First-principles data

- PdCu6Ge2 [Immm]: r²SCAN Pd 4d orbital occupancy per atom 9.4, occupied Pd 4d band centre relative to EF -3.14 eV, Cu 3d orbital occupancy per atom 9.7, occupied Cu 3d band centre relative to EF -3.27 eV, Ge 4s orbital occupancy per atom 1.6, occupied Ge 4s band centre relative to EF -9.05 eV
- orthorhombic PtZn2 [Cmcm, orthorhombic]: r²SCAN Pt 5d orbital occupancy per atom 9.3, occupied Pt 5d band centre relative to EF -3.84 eV, Zn 3d orbital occupancy per atom 10, occupied Zn 3d band centre relative to EF -7.86 eV
- orthorhombic Sc5GeBi2 [Pnma, orthorhombic]: r²SCAN Bi 6s orbital occupancy per atom 1.6, occupied Bi 6s band centre relative to EF -11.66 eV, Bi 6p orbital occupancy per atom 4.0, occupied Bi 6p band centre relative to EF -3.25 eV
- spinel cadmium aluminum sulfide: r²SCAN Cd 4d orbital occupancy per atom 10, Cd 4d-band center vs. VBM (occupied states) -7.62 eV, Al 3p orbital occupancy per atom 1.7, S 3p orbital occupancy per atom 4.8, S 3p-band center vs. VBM (occupied states) -2.29 eV
- monoclinic InAlSnF6 [Cm, monoclinic]: r²SCAN+rVV10 In 5s orbital occupancy per atom 1.8, In 5s-band center vs. VBM (occupied states) -0.78 eV, In 5p orbital occupancy per atom 0.5, In 5p-band center vs. VBM (occupied states) -4.24 eV, Al 3p orbital occupancy per atom 0.5, Al 3p-band center vs. VBM (occupied states) -5.79 eV
- hexagonal K4NaAuP2 [P63/mmc, hexagonal]: r²SCAN+rVV10 K 3p orbital occupancy per atom 6.0, K 3p-band center vs. VBM (occupied states) -14.76 eV, Au 5d orbital occupancy per atom 9.7, Au 5d-band center vs. VBM (occupied states) -4.22 eV, P 3p orbital occupancy per atom 4.6, P 3p-band center vs. VBM (occupied states) -1.20 eV
- rhombohedral Ra4LuMn3O12 [R-3m, rhombohedral]: r²SCAN+U Lu 5d orbital occupancy per atom 1.4, occupied Lu 5d band centre relative to EF -2.71 eV, Lu 4f orbital occupancy per atom 13.9, occupied Lu 4f band centre relative to EF -2.01 eV, Mn 3d orbital occupancy per atom 4.8, occupied Mn 3d band centre relative to EF -3.57 eV
- orthorhombic ordered SrPtGa0.5Al0.5 [Ibam, orthorhombic]: r²SCAN Pt 5d orbital occupancy per atom 9.2, occupied Pt 5d band centre relative to EF -3.49 eV, Ga 4s orbital occupancy per atom 1.4, occupied Ga 4s band centre relative to EF -6.42 eV, Ga 4p orbital occupancy per atom 2.3, occupied Ga 4p band centre relative to EF -3.36 eV